r2SCAN+rVV10 gives rhombohedral TlBiTe2 (thallium bismuth telluride) (R-3m) a shear modulus of 20.4 GPa and a Young's modulus of 51.3 GPa.
DFT-r2SCAN gives orthorhombic Ni2Lu7Te2 (Imm2) a shear modulus of 37 GPa and a Young's modulus of 93 GPa.
r2SCAN+rVV10 predicts that chalcopyrite copper gallium selenide has a shear modulus of 32 GPa and a Young's modulus of 84 GPa.
DFT-PBE gives orthorhombic Ti3Sb (Cmcm) a shear modulus of 44 GPa and a Young's modulus of 117 GPa.
r2SCAN+rVV10 gives vacancy-ordered double perovskite HfRb2I6 a shear modulus of 7 GPa and a Young's modulus of 19 GPa.
When Na2SO4 (thenardite, Fddd) is measured, the shear modulus is 22.3 GPa (single crystal, 298 K, isotropic average). DFT-PBE predicts that tetragonal Na2SO4 (sodium sulphate) (I-4) has a shear modulus of 13 GPa and a Young's modulus of 32 GPa.
DFT-r2SCAN gives LaTi2PtAl5 (I4mm) a shear modulus of 63 GPa and a Young's modulus of 159 GPa.
r2SCAN+rVV10 predicts that cubic LiZnN (lithium zinc nitride) (F-43m) has a shear modulus of 97 GPa and a Young's modulus of 234 GPa.
DFT-r2SCAN predicts that orthorhombic Fe2V3TaB4 (Amm2) has a shear modulus of 190 GPa and a Young's modulus of 459 GPa.
r2SCAN+rVV10 gives KB3O5 (P212121) a shear modulus of 17.1 GPa and a Young's modulus of 44 GPa.
DFT-r2SCAN predicts that trigonal Al2V3TiC2 (P3m1) has a shear modulus of 136 GPa and a Young's modulus of 324 GPa.
DFT-PBE gives rhombohedral LiSbF6 (lithium hexafluoroantimonate(V)) (R-3) a shear modulus of 13.1 GPa and a Young's modulus of 29 GPa.
r2SCAN+rVV10 predicts that orthorhombic TiTl2O3 (Pnma) has a shear modulus of 16 GPa and a Young's modulus of 42 GPa.
DFT-r2SCAN predicts that Fe3NiBeSi3 (R3) has a shear modulus of 122.2 GPa and a Young's modulus of 305 GPa.
DFT-r2SCAN predicts that orthorhombic In2NiSr (Cmcm) has a shear modulus of 30 GPa and a Young's modulus of 75 GPa.
DFT-r2SCAN predicts that GdPt2B (P6222) has a shear modulus of 50 GPa and a Young's modulus of 137 GPa.
DFT-PBE gives layered antiperovskite Na4OI2 a shear modulus of 11.9 GPa and a Young's modulus of 30 GPa.
DFT-PBE gives trigonal PtRe3B5 (P3m1) a shear modulus of 126 GPa and a Young's modulus of 332 GPa.
DFT-PBE predicts that D022-Ga3Ti has a shear modulus of 73 GPa and a Young's modulus of 177 GPa.
DFT-r2SCAN gives orthorhombic Ta2ZnS4 (Pnnm) a shear modulus of 51 GPa and a Young's modulus of 132 GPa.
DFT-r2SCAN gives orthorhombic AlAsO4 (aluminium arsenate) (Pbcn) a shear modulus of 176.9 GPa and a Young's modulus of 430 GPa.
DFT-r2SCAN predicts that Ta4CoSi (P4/mcc) has a shear modulus of 135.4 GPa and a Young's modulus of 339 GPa.
DFT-PBE gives tetragonal Ti5SiSb2 (I4/mcm) a shear modulus of 67 GPa and a Young's modulus of 169 GPa.
DFT-r2SCAN gives monoclinic Zn4Na2O5 (C2/m) a shear modulus of 39.2 GPa and a Young's modulus of 104 GPa.
DFT-r2SCAN predicts that NiAs-type scandium monotelluride has a shear modulus of 37 GPa and a Young's modulus of 94 GPa.
DFT-r2SCAN gives Na2SrTa2O7 (I4/mmm) a shear modulus of 58 GPa and a Young's modulus of 151 GPa.
DFT-r2SCAN predicts that hexagonal Ni8HfCeB2 (P6/mmm) has a shear modulus of 83 GPa and a Young's modulus of 218 GPa.
DFT-r2SCAN gives tetragonal InTh2 (I4/mcm) a shear modulus of 28 GPa and a Young's modulus of 74 GPa.
DFT-PBE predicts that rhombohedral Ni2O3 (nickel sesquioxide) (R-3c) has a shear modulus of 77 GPa and a Young's modulus of 206 GPa.
DFT-r2SCAN gives monoclinic CdCeF6 (P21/m) (NM calculation) a shear modulus of 31.8 GPa and a Young's modulus of 82.7 GPa.
DFT-r2SCAN predicts that rhombohedral WTiLi2O6 (R3) has a shear modulus of 70.1 GPa and a Young's modulus of 177 GPa.
DFT-r2SCAN predicts that orthorhombic AuY (Cmcm) has a shear modulus of 18 GPa and a Young's modulus of 50 GPa.